Simulation summary

At the DFT (r2SCAN) level, a (10-2) slab of BaO6PV (space group P21/c) shows a surface energy of 0.5 J/m².
According to DFT (r2SCAN), Ac2CuGa3 (space group P6/mmm) has a shear modulus of 26 GPa and a Young's modulus of 69 GPa.
At the DFT (r2SCAN) level, KCuZnTe2 (space group I-4m2) shows a formation energy of -0.6 eV per atom.
According to r2SCAN+rVV10, a (310) slab of Cd2MgSe3 (space group Cmc21) has a surface energy of 0.5 J/m².